1. aluminum antimonide [F-43m], substitutional Sb on the Al site at the Sb-core 30° Shockley partial, Burgers vector 1/6⟨112⟩, line along ⟨110⟩, glide plane (111), core structure: glide set, with its core atoms paired along the line, one defect per 17.5 Å of line: DFT-r2SCAN (remark: this method missed its lab check in Si; includes the potential of a charged line, which depends on the cell) Eb to the dislocation (Eb > 0 attractive), EF at midgap, q_core = -2, q_bulk = +1 1.03 eV, binding energy to the dislocation in charge state +2 (positive = attractive) -0.10 eV, binding energy to the dislocation in charge state +1 (positive = attractive) 0.21 eV, binding energy to the dislocation in charge state -1 (positive = attractive) 1.57 eV, binding energy to the dislocation in charge state -2 (positive = attractive) 2.55 eV
2. Se-doped 2H-MoTe2 (P63/mmc, 6.25% of Te sites substituted, 1.6×10²¹ cm⁻³), layered bulk, neutral dopants in a periodic supercell, undoped r2SCAN+rVV10 lattice parameters, without SOC: LAK on r2SCAN+rVV10 geometries (remark: not checked against measurements) number of free carriers per dopant atom in the host bands 0.00
3. β-Si3N4(0001), bare and reconstructed, one impact of a neutral 50 eV Ar atom, incident along the surface normal, impact point 0.1 Å from the centre of the widest gap among the topmost atoms, path 0.24 Å from N at 1.7 Å below the top and 1.54 Å from Si at 1.9 Å below the top, substrate at 0 K, snapshot at maximum force on the projectile: r2SCAN+rVV10 on r2SCAN geometries (remark: not checked against measurements; one trajectory, not a mean) potential energy V (zero for the slab at rest with the projectile far away) 12.34 eV
4. α-cristobalite SiO2(101) with a single-silanol density of 4.9 nm⁻², band of the antisymmetric deformation of CH3 bonded to Si (4 modes per cell) at the reacting site after the step O-H* + SiMe3(OMe) → O-SiMe2(OMe)* + CH4, supercell cross-section 1.6 nm²: r2SCAN+rVV10 (remark: such values missed their lab check in r2SCAN+rVV10; the product may have lower forms) ν̃_harm of the band's lowest-wavenumber component 1432 cm^-1, upper end of the band's harmonic frequency range 1446 cm^-1
5. gaseous Sb(OH)2, name: dihydroxoantimony: G0W0@ωB97X-D3(BJ)//ωB97X-D3(BJ) (remark: not checked against measurements) ionization energy of occupied level 1, counted from the highest, degenerate levels grouped 8.0 eV, ionization energy of occupied level 2, counted from the highest, degenerate levels grouped 10.9 eV, ionization energy of occupied level 3, counted from the highest, degenerate levels grouped 11.4 eV, ionization energy of occupied level 4, counted from the highest, degenerate levels grouped 11.6 eV, ionization energy of occupied level 5, counted from the highest, degenerate levels grouped 12.5 eV, ionization energy of occupied level 6, counted from the highest, degenerate levels grouped 12.7 eV
6. ZrO2 (Pca2₁), 0% biaxial strain relative to the polar phase's (101) plane, lowest-energy orientation for this phase: DFT (LDA) (remark: not checked against measurements) calculated energy band gap 3.90 eV
7. the aqueous cleavage of the Si-H bond of Si(GeH3)3-H (a cluster model of SiGe) by OH⁻ with N(CH3)4⁺, 3 further explicit waters, etchant at 1 mol/L, its parts already together, associative path: r2SCAN-D4/SMD//B3LYP-D4 (remark: this method missed its lab check) free energy of the pre-reaction complex with respect to the isolated reactants at 25 °C 25.0 kJ mol⁻¹, first transition-state free energy referenced to the reactants at infinite separation (silicon–oxygen bond formation, 25 °C) 49.7 kJ mol⁻¹, Gibbs free energy of the intermediate (adduct) relative to the separated reactants at 25 °C 31.0 kJ mol⁻¹, Gibbs free energy of TS2 (Si–H bond cleavage with H transfer) relative to the separated reactants at 25 °C 74.5 kJ mol⁻¹, Gibbs free energy change from the separated reactants to the product complex at 25 °C -63.6 kJ mol⁻¹
8. amorphous In-Ga-Zn oxide (In:Ga:Zn = 5:1:6), O atom (bonded to 1 In and 3 Zn; 2.85 Å from the defect) at interstitial H (charge -1; as H on metal; nearest metals Zn at 1.6 Å, Zn at 1.7 Å, In at 3.1 Å, In at 3.4 Å and Zn at 3.4 Å): DFT-r2SCAN (remark: such values missed their lab check; a learned potential made the glass; usually not the lowest form at this charge; includes a lasting rearrangement of the glass) ¹⁷O quadrupolar coupling constant C_Q -2.45 MHz, asymmetry parameter η of the electric field gradient tensor 0.26
9. amorphous In-Ga-Zn oxide (In:Ga:Zn = 3:2:1), O atom (bonded to 2 In and 1 Ga; to 3 In and 1 Ga without the defect; 3.86 Å from the defect) at an O vacancy (charge 0; the missing O was bonded to 3 In; nearest metals In at 1.9 Å, In at 1.9 Å, In at 2.5 Å, In at 3.0 Å and Ga at 3.4 Å): DFT-r2SCAN (remark: such values missed their lab check; a learned potential made the glass) ¹⁷O quadrupolar coupling constant C_Q 5.94 MHz, asymmetry parameter η of the electric field gradient tensor 0.42
10. tetragonal lead titanate, substitutional Ce on the Ti site, growth conditions chosen to minimise the dopant's formation energy, chemical potentials of -6.18 eV (Ce) and -5.26 eV (Ti) referenced to the elements: r2SCAN with HSE06 band edges (remark: not checked against measurements) formation energy in the +2 charge state with the Fermi level at the valence band maximum 1.29 eV, formation energy in the 0 charge state with the Fermi level at the valence band maximum 1.38 eV, formation energy in the -1 charge state with the Fermi level at the valence band maximum 3.59 eV, formation energy for EF in the middle of the band gap 1.38 eV
11. amorphous In-Ga-Zn-O (In:Ga:Zn = 2:3:1), O atom (neighbours Ga at 1.87 Å (which has 4 O), In at 2.10 Å (4 O), In at 2.25 Å (6 O); 3.1 Å from the defect) at an O vacancy with one H 3.3 Å away (charge 0; as H on metal; the missing O was bonded to 2 In, 1 Ga and 1 Zn; the metals nearest to the vacant site are In at 1.9 Å, In at 2.0 Å, In at 2.6 Å, In at 2.8 Å and Ga at 3.4 Å): DFT-r2SCAN (remark: not checked against measurements; a learned potential made the glass; this form is never the stable one in HSE06) ¹⁷O isotropic hyperfine coupling constant -74.0 MHz, smallest-magnitude principal component of the oxygen-17 hyperfine interaction -58.0 MHz, ¹⁷O hyperfine principal value (intermediate in magnitude) -58.0 MHz, principal ¹⁷O hyperfine coupling constant of largest magnitude -107 MHz
12. tungsten (110) (clean starting surface, added chlorine coverage 10.6 nm⁻²), recoil ejection of WCl from the surface, single trajectory, recoil energy 10.86 eV, whole WCl group kicked along the outward surface normal, 10 W–W bonds to the surface, group's W atom 2.38 Å below the topmost atom, 0.85 nm² cell, 0 K: r2SCAN molecular dynamics net restoring force F acting on the recoiling WCl at 181.91 fs -1.42 eV/Å, net restoring force F acting on the recoiling WCl at 217.63 fs 0.68 eV/Å, net restoring force F acting on the recoiling WCl at 257.82 fs 1.59 eV/Å, net restoring force F acting on the recoiling WCl at 311.41 fs 1.59 eV/Å
13. anatase (titanium dioxide), substitutional vanadium on the Ti site, charge -1, spin 1, about C2v symmetry, nucleus: O with 2 Ti at 1.85 to 1.93 Å and 1 V at 2.01 Å, 2.01 Å from the atom with the most spin, mean of 2 alike: DFT-HSE06 ¹⁷O A_iso 1.69 MHz, anisotropic ¹⁷O hyperfine coupling constant b (A∥ = a + 2b) -0.91 MHz, electric quadrupole interaction constant eQV_zz/h of O-17 -1.01 MHz, ηQ 0.27, Voronoi spin population of the atom 0.028 electrons, s-orbital spin population in the atom's PAW sphere -0.001 electrons
14. NaCl-type AlN with 37.5% Mg and 12.5% W substitution on the cation sublattice, fully relaxed Al24Mg18W6N48 supercell, one special quasi-random structure: r2SCAN+rVV10 effective coordination number (ECN) of N 5.5, mean bond length around N 2.071 angstrom
15. Ag_3 on clean Ge(100)-p(2×2) with buckled dimers, most stable configuration found, no reaction with the surface: rev-vdW-DF2 (remark: the same calculation in r2SCAN+rVV10 missed its lab check; may include a change of the surface itself; an atom lies within the surface) adatom detachment energy (one atom, final state an isolated adatom) 0.35 eV
16. aqueous Si–N cleavage of the Si(NH2)F2-N(SiH3)2 cluster model of SiN_x with water as the reactant and NH3 as the promoter, associative pathway, 3 additional explicit waters, etchant concentration 1 mol/L: LC-ωPBE-D3(BJ)/SMD//B3LYP-D4 (remark: this method missed its lab check; ωB97M-V's Si-N barriers are far below those from measured etch rates) activation free energy at 25 °C (largest rise from the reactants or any earlier minimum) 35.4 kJ mol⁻¹, log10 of the reaction rate per bond in 1/s from the Eyring equation at 25 °C with 1 M etchant 6.6
17. O vacancy occupied by one H in amorphous indium–gallium–tin–zinc oxide with In:Ga:Sn:Zn = 2:1:1:2, site mean: DFT-r2SCAN (remark: a learned potential made the glass; not checked against measurements; in r2SCAN it would probably ionise first at some sites) minimum barrier for a single hop converting M–H to hydroxyl, q = +1 1.26 eV
18. vanadium aluminum carbide [P63/mmc], Cr interstitial: optB86b-vdW on r2SCAN geometries Cr site moment, m(Cr) 0 μ_B
19. fluorinated bixbyite Y2O3(111), with 3.1 bridging F per nm², surface Y atom (bonded to 5 O, and to S of the adsorbate; 1.4 Å below the adsorbate-free surface's top heavy atom; one of 3 alike) beside reacted EtSH (split into C2H5S (on Y) and H (on O)), coverage 0.52 per nm²: r2SCAN ΔSCF on r2SCAN+rVV10 geometries (remark: its lab check passed, but had no case like this; other products may be lower; less sure for a transition metal in a compound) Y 3d5/2 relative binding energy (substrate line set to zero) 0.36 eV, Y 3d5/2 BE shift from the substrate line (initial-state part only) 0.45 eV, final-state (screening) contribution to the Y 3d5/2 binding energy shift from the substrate line -0.09 eV
20. tetragonal (P4mm) BaTiO3(001) sandwiched between short-circuited Pt(001) electrodes, 17 cation planes thick, ending in BaO, fcc Pt strained to fit the film, abrupt single-domain model, with La in place of all the outermost cations at its top interface, polarized away from the top interface, reached by spontaneous reversal from the opposite polarity: TASK on r2SCAN+rVV10 geometries (remark: the same calculation in HSE06 missed its lab check) Schottky barrier for electrons ΦBn (P away from the contact) 1.27 eV, φBn at the interface where P points from the film into the electrode 1.44 eV, Φp (P pointing away from the interface) 1.36 eV, hole barrier Φh at the interface with positive bound polarization charge 1.19 eV
21. zinc-blende indium phosphide, substitutional Si on the In site next to substitutional O on the P site, charge +1, spin 1/2, about Cs symmetry, nucleus: In with 4 P at 2.55 to 2.57 Å, 4.16 Å from the atom with the most spin, mean of 2 alike: DFT-HSE06 (remark: this charge is never the stable one; the isotropic part lacks core polarization) isotropic hyperfine coupling constant a_iso for ¹¹⁵In 92.7 MHz, anisotropic ¹¹⁵In hyperfine interaction constant b (A∥ = a + 2b) 5.59 MHz
22. hydroxylated (-111)-oriented monoclinic HfO2 surface with 2.3 × 10¹⁴ terminal and 2.3 × 10¹⁴ bridging OH per cm², band of the Si-C stretch of CH2 bonded to C and Si (one mode per cell) at the reacting site after the step O-H* + Si(nPr)Cl3 → O-Si(nPr)Cl2* + HCl, supercell cross-section 1.3 nm²: rev-vdW-DF2 (remark: not checked against measurements; the product may have lower forms) IR intensity per cell with the field normal to the surface 8.8 km/mol
23. bare AlN (10-10) substrate, surface Al atom (bonded to 3 N, and to Cl of the adsorbate; 0.1 Å above the adsorbate-free surface's top heavy atom) beside reacted Cl2 (split into Cl (on Al) and Cl (on N)), adsorbed at an areal density of 1.08/nm²: r2SCAN on r2SCAN+rVV10 geometries (remark: other products may be lower) ground-state partial charge on Al from Bader analysis 2.40 e, q_Bader(Al) with the core hole (hole charge included) 2.65 e
24. titanium nitride [Fm-3m], substitutional La on the Ti site: DFT-r2SCAN q_Bader(La) 1.51 e, La site moment, m(La) 0 μ_B, relaxation volume 16.8 Å³, minimum La-N distance 2.33 angstrom
25. amorphous Y2O3 with one added Ru atom, q = 0 e, averaged over the simulation cells: DFT-r2SCAN (remark: not checked against measurements; a learned potential made the glass; an electronic state is unsure; a lower path may be missing) barrier to diffuse 10 Å from its lowest-energy site 2.95 eV
26. copper [Fm-3m], cleavage fracture on a (100) plane decorated with La_Cu substitutional defects, lanthanum sheet concentration 3.92/nm², equivalent to 1 in every 4 primitive planar cells, neutral supercell, split at an interlayer distance of 1.79 Å: r2SCAN+rVV10 on r2SCAN geometries (remark: not checked against measurements) relaxed work of separation W_sep (both surfaces combined) 1.807 J/m²
27. amorphous indium gallium oxide with an atomic In:Ga ratio of 2:1, O atom (neighbours Ga at 1.88 Å (which has 4 O), In at 2.09 Å (5 O), In at 2.13 Å (5 O); 2.59 Å from the defect) at an O vacancy (charge +2; the missing O was bonded to 4 In; nearest metals In at 2.1 Å, In at 2.2 Å, In at 2.4 Å, In at 2.7 Å and In at 3.2 Å), smeared by 1 eV, energy axis anchored to the peak position measured for ZnO: LAK with a full core hole on r2SCAN geometries (remark: such values missed their lab check; a learned potential made the glass) photon energy at which the O K-edge absorption cross section first reaches 0.25 Mb 531.25 eV, O K-edge absorption centroid position in the 528–548 eV window 538.37 eV, 1st peak energy in O K-XANES (of 5 peaks) 533.7 eV, energy of the 2nd of 5 peaks in the O K-edge XANES 535.6 eV, energy position of peak 3 of 5 in the O K-edge absorption spectrum 537.2 eV, O K-edge NEXAFS peak position (4th of 5) 539.8 eV
28. amorphous gallium zinc oxide with an atomic Ga:Zn ratio of 1:1, O atom (neighbours Ga at 1.82 Å (which has 4 O), Zn at 1.91 Å (4 O), Zn at 2.04 Å (4 O)), quenched structure 7, no defects: DFT-r2SCAN (remark: not checked against measurements; a learned potential made the glass) initial-state ΔBE(O 1s) vs. the O mean in the defect-free film -0.46 eV
29. subsurface F_i beneath Co/Si-terminated CoSi(100), least strongly bound atom of the F adlayer (5.1 nm⁻², 4 per cell), lowest-energy site at a depth of up to 2.15 Å, other adatoms remaining on the surface: rev-vdW-DF2 vibrational wavenumber of F in the frozen host (lowest of its three modes) 235 cm^-1, frequency ν of the second stiffest of the three localized F modes with the host held fixed 364 cm^-1, frequency ν of the stiffest of the three localized F modes with the host held fixed 395 cm^-1
30. F⁻ formation from gaseous SnF4(OH2) by electron-induced ion-pair dissociation, leaving SnF3(OH2)⁺: CCSD(T)//ωB97X-D3(BJ) (remark: not checked against measurements) thermochemical reaction threshold ΔE(0 K) 9.69 eV
31. amorphous indium zinc oxide with an atomic In:Zn ratio of 1:3, O atom (bonded to 2 In and 2 Zn; 3.85 Å from the defect) at interstitial H (charge +1; as a hydroxyl; nearest metals Zn at 2.2 Å, Zn at 2.5 Å, In at 2.7 Å, In at 2.8 Å and Zn at 2.8 Å): DFT-r2SCAN (remark: such values missed their lab check; a learned potential made the glass) ¹⁷O quadrupolar coupling constant C_Q -2.11 MHz, asymmetry parameter η of the electric field gradient tensor 0.82
32. diamond cubic silicon, substitutional Pt next to substitutional In, charge 0, spin 1/2, about Cs symmetry, nucleus: Si with 3 Si at 2.32 to 2.34 Å and 1 In at 2.54 Å, 6.22 Å from the atom with the most spin: r2SCAN on HSE06 geometries Voronoi spin population of the atom 0.052 electrons